At the PBEsol+DMFT level, AgRu2 (R32) shows a largest screened d-shell local moment in the paramagnetic phase of 0.361 Bohr magnetons, a largest unscreened (instantaneous) d-shell local moment of 1.636 Bohr magnetons and a mass enhancement m*/m of 1.371. At the r2SCAN+SOC level, Mo5Nb2V (I4/mmm) shows a density of electronic states g(E) within roughly 0.2 eV on either side of the Fermi level of 0.499 states/eV per atom. According to GGA-PBEsol, In2Ir (Fm-3m) has a density of electronic states g(E) within roughly 0.2 eV on either side of the Fermi level of 0.487 states/eV per atom, a Fermi-surface average of vF of 8.314 10⁵ m/s, a G_Hill of 35.03 GPa, a Hill-averaged Young's modulus of 95.87 GPa, a C11 of 166.1 GPa and a C12 of 99.22 GPa. At the GGA-PBEsol level, Al2CuGaIr2Ti3 (Amm2) shows a theoretical bandgap of 0.00 eV.